Calculated properties

YHf₃N₄ in R3̄m, (011̄5) slab; DFT (PBEsol); surface formation energy 1.96 J/m²